Ag2BrI (space group P63mc), sheet, 1 layer / rev-vdW-DF2 / calculated band gap Eg: 1.57 eV
Nb2W2S7Te (space group P1), neutral S vacancy (site 1 of 7), 24-atom cell / r2SCAN+D3(BJ) / N(E) within ~0.4 eV of EF: 0.332 states/eV per atom